Task: estimate the rev-vdW-DF2//r2SCAN+rVV10 result for AlMe3 adsorbed on amorphous HfO2 with 6.7 F per nm² (coverage 0.84 per nm², intact) (remark: not checked against measurements; one small patch, and a learned potential made the glass; the surface is metastable, as it has a lower form).
Answer: E$_{ad}$ with ½ E(Al2Me6) as the gas-phase reference -0.94 eV